[one-shot HSE06 on r2SCAN+rVV10 orbitals and geometries] vacuum-separated HfO2 (110) slab containing 6 cation planes and constructed from the tetragonal structure (space group P42/nmc), orientation given for a 3.6 × 3.6 × 5.2 Å bulk cell, each surface carrying 2 adsorbed HF per 26 Å² (remark: not checked against measurements; it may have no barrier to the lower form; the bare film was held to its symmetry; sensitive to the arrangement of H; only metastable): ionisation potential shift relative to the clean slab (measured from the bulk valence band maximum, averaged over the two faces) = -0.82 eV